Computed values

gas-phase reaction Ru(mmp)3 → Ru(mmp)2 + mmp, mmp: 1-methoxy-2-methyl-2-propoxo by PBE0-D3(BJ) → shortest Ru-O bond length to the leaving ligand in the reactant 2.007 Å, longest Ru-O bond length to the leaving ligand in the reactant 2.219 Å, total Wiberg-Mayer bond order to the leaving ligand 0.76, Bader charge of the leaving ligand in the reactant -0.58 e, bond snapping energy (electronic, unrelaxed fragments) 437 kJ/mol